DFT results

Task: estimate the r²SCAN+rVV10 result for the band of the O-H stretch of OH bonded to Si (one mode per cell) at the reacting site after the step O-HfI3* + NH3 → O-HfI2(NH2)* + HI (earlier: HfI4 binds at O-H and loses I as HI) on SiO₂(101) (α-cristobalite, 4.9 single silanols/nm²) (1.6 nm² cell) (remark: such values missed their lab check in r2SCAN+rVV10; the product may have lower forms).
Answer: harmonic frequency 3826 cm^-1, Morse-estimated fundamental ν_01 3640 cm^-1 and harmonic freq. (deuterated, H → D) 2786 cm^-1